Simulation summary

Compound; Space group; System; Functional; Result
rubidium barium arsenide RbBaAs; No. 189; -; r²SCAN; "orientationally averaged effective hole mass (harmonic average) 0.407 mₑ; Hill-averaged shear modulus G_H 6.66 GPa; aggregate Young's modulus Y (VRH) 18.35 GPa; single-crystal elastic constant C11 33.65 GPa; single-crystal elastic constant C12 27.61 GPa"
Fe2Pt3Ni7; C2/m; -; EAM (force field); wavenumber of the lowest-lying optical phonon at the Brillouin zone centre (negative if imaginary) 72.93 cm^-1
Ir2Co7Ni; P3m1; -; DFT-LDA; magnetic moment per atom 1.14 μB/atom
Al4PAs3; Amm2; on the lattice of Ga4PAs3; r²SCAN; "Hill-averaged shear modulus G_H 46.98 GPa; aggregate Young's modulus Y (VRH) 118.4 GPa; Poisson's ratio ν_H in the Hill approximation 0.260; longitudinal acoustic velocity (polycrystalline average) 6.511 km s⁻¹; polycrystalline transverse sound velocity 3.708 km s⁻¹"
Rb2VSeCl5; No. 107; same cell size and shape as Rb2NbSeCl5; r²SCANh; "calculated minimum direct band gap 1.810 eV; median of the energy distribution of optical transitions 5.378 eV"
PbCd5S4Se2; P3m1; -; BEEF-vdW; enthalpy of formation -0.61 eV/atom
C20H10N4O2; P-1; at 1 GPa; rVV10; calculated band gap E_g 1.11 eV
Y4SeTe5; No. 12; under biaxial strain of -1.2% in the (010) plane; r²SCAN; cell volume per atom 33.5 Å^3/atom